Computed values

SrSnSe2F in P4/nmm
functional: r²SCAN
atomic volume: 24.2 Å3/atom

C9H10CeNO12 in P-1
functional: r²SCAN+rVV10
atomic volume: 9.3 Å3/atom

pilsenite (Bi4Te3)
functional: r²SCAN+rVV10
average Bi Bader charge: 0.40 e
average Te Bader charge: -0.53 e

HoRhGe in Pnma
functional: r²SCAN
average Ho Bader charge: 1.59 e
average Rh Bader charge: -1.05 e
average Ge Bader charge: -0.53 e

C5H16Cl2MgO9P2 in P-1
functional: r²SCAN+rVV10
n(H 1s) per atom summed over filled states: 0.6
occupied H 1s band center relative to the valence band maximum: -4.65 eV
n(C 2p) per atom summed over filled states: 3.0
occupied C 2p band center relative to the valence band maximum: -4.02 eV
n(P 3p) per atom summed over filled states: 1.3
occupied P 3p band center relative to the valence band maximum: -5.34 eV

RbTlUO4 in I4mm
functional: HSE06
calculated minimum direct band gap: 3.91 eV
calculated E_gap with SO coupling: 3.07 eV
calculated Eg^dir (with SOC): 3.59 eV

Y2CoIr in Fm-3m
functional: r²SCAN
ħω_p: 3.53 eV
root-mean-square Fermi velocity: 5.38 ×10⁵ m/s
ρλ: 22.2 ×10⁻¹⁶ Ω m²

Ba4AlNbO8 in P21/c
functional: r²SCAN
G: 37.4 GPa
Young's modulus of elasticity: 97.4 GPa
ν: 0.30
volumetric mass density: 5.72 g cm⁻³
bulk modulus −V(∂P/∂V): 80.9 GPa
universal anisotropic index: 0.36